First-principles data

Calculations on Ir12MnMo3 (space group P-6m2) with DFT (r2SCAN) yield a bulk modulus B_0 of 340 GPa.